Simulation summary

At the transition-state theory on r2SCAN+rVV10 level, the reaction [C4H9S]* + Al(iBu)3 → iBu* + [C4H9S]Al(iBu)2 (Al(iBu)3 = triisobutylaluminium) at a full inhibitor layer of butanethiol (bound by BuSH → C4H9S* + ½ H2; 6.1 per nm²) on clean W(110) (supercell area 1.48 nm², p_gas = 10 Pa) (remark: not checked against measurements; an inhibitor lifts off the surface, over an unknown barrier; from a constrained structure, not a true saddle; with estimated vibrations) shows a log10 of the prefactor of the reaction from the adsorbed state in s⁻¹ (250 °C) of 11.8 and a log10 of the rate constant of the reaction from the adsorbed state in s⁻¹ (250 °C) of -43.8.
According to transition-state theory on r2SCAN+rVV10, the reaction [C4H9S]* + SiH(NMe2)3 → NMe2* + [C4H9S]SiH(NMe2)2 (SiH(NMe2)3 = tris(dimethylamino)silane) at a full inhibitor layer of butanethiol (bound by BuSH → C4H9S* + ½ H2; 5.7 per nm²) on bare Ru(0001) (1.57 nm² cell, gas at 10 Pa) (remark: not checked against measurements; from a constrained structure, not a true saddle; with estimated vibrations) has a log10 of the prefactor of the reaction from the adsorbed state in s⁻¹ (250 °C) of 10.4 and a log10 of the rate constant of the reaction from the adsorbed state in s⁻¹ (250 °C) of -50.3.
At the transition-state theory on r2SCAN+rVV10 level, the reaction ZrCl4 → ZrCl3* + Cl* at a full inhibitor layer of aniline (bound by aniline → C6H6N* + ½ H2; 4.5 per nm²), less one molecule per cell, on bare TiN(100) (1.78 nm² cell, gas at 10 Pa) (remark: not checked against measurements; an unconfirmed saddle; its electronic state is in doubt; with estimated vibrations) shows a log10 of the prefactor of the reaction from the adsorbed state in s⁻¹ (250 °C) of 13.1.
At the transition-state theory on r2SCAN+rVV10 level, the reaction Ru(PhEt)(Et-chd) → Ru(PhEt)* + Et-chd* (Ru(PhEt)(Et-chd) = (1-ethyl-1,4-cyclohexadiene)(ethylbenzene)ruthenium) at a full inhibitor layer of butanethiol (bound by BuSH → C4H9S* + ½ H2; 6.1 per nm²), less one molecule per cell, on clean Cu(111) (supercell area 1.48 nm², p_gas = 10 Pa) (remark: not checked against measurements; a surface atom is drawn up, over an unknown barrier; from a constrained structure, not a true saddle; its electronic state is in doubt; the inhibitors move aside, over an unknown barrier; with estimated vibrations) shows a log10 of the prefactor of the reaction from the adsorbed state in s⁻¹ (250 °C) of 15.9 and a log10 of the rate constant of the reaction from the adsorbed state in s⁻¹ (250 °C) of -26.7.